silanol-terminated SiO₂ (α-cristobalite, (101) face) with 4.9 single ≡Si–OH sites per nm², V atom (in Cl3HOV; bonded to O and 3 Cl, and to O of the surface) of the adsorbed product of the step O-H* + VOCl3 → O-VCl3(OH)*, coverage 0.61 × 10¹⁴ cm⁻²; r2SCAN ΔSCF on r2SCAN+rVV10 geometries (remark: its lab check passed, but had no case like this; its calibration, in a metal, may not carry over; the product may have lower forms; less sure, as electrons probably drifted into a level that the hole pulls down; less sure for a transition metal in a compound); binding energy E_b of the vanadium 2p3/2 level with respect to the vacuum level of the surface without adsorbates (calibrated to one measured line): 523.92 eV